Within HSE06, CsNb3O6 (space group R-3) is found to have a computed lowest direct bandgap of 0.91 eV.
Within HSE06, TiGe2O6 (space group P-31m, trigonal) is found to have a computed lowest direct bandgap of 4.18 eV, a computed energy gap including spin-orbit interaction of 3.80 eV, a density of 5.61 g cm⁻³ and a decomposition energy (negative if stable) of 81 meV per atom.
VO2F (vanadium dioxide fluoride) (space group Cc, monoclinic) was studied in HSE06, where its computed lowest direct bandgap equals 3.03 eV.
Hf3GeO8 (space group P-1, triclinic) was studied in HSE06, where its computed lowest direct bandgap equals 5.45 eV and its computed energy gap including spin-orbit interaction equals 5.35 eV.